{"formula": "monoclinic HfO2(-111) bearing 2.3 terminal and 2.3 bridging OH groups per nm², after uptake of 4.6 HF per nm²", "case": "lateral cell area of 1.31 nm²", "xc": "r2SCAN+rVV10", "remark": "a rebuilt layer, which a real surface needn't reach; from a provisional projection", "mean F-Hf ICOHP (added F bonded to 1 Hf) [eV]": -4.53, "mean F-Hf bond order ICOBI (added F bonded to 1 Hf)": 0.47}